HSE06 ΔSCF on r2SCAN+rVV10 geometries predicts that a Si atom (bonded to 3 C and N) of intact adsorbed trimethyl(pyrrolidino)silane on dehydrated a-SiO2 (strained, exposed Si sites, 1.4 free OH nm⁻²) (coverage 0.69 per nm²) (remark: not checked against measurements; one small patch, and a learned potential made the glass; the surface is metastable, as it has a lower form) has a core-level Si 2p3/2 binding-energy shift (relative to Si bonded to N and 3 C in gaseous SiMe3(NC4H8)) of 1.55 eV.
r2SCAN+rVV10 predicts that an isolated slab with 6 metal-atom layers built from bulk P21/c HfO2 in the (-111) orientation (bare, doped with 1 Ti for Hf per 44 Å² cell, dopants in the second cation layer) (remark: not checked against measurements; the k-mesh can miss a band edge) has an ionisation energy at the face closer to the dopants of 6.82 eV, an ionization potential on the side away from the dopants of 6.78 eV, a dopant-side electron affinity of 3.88 eV, a χ (surface far from the dopants) of 3.84 eV and a calculated electronic band gap (counting any surface states) of 2.94 eV.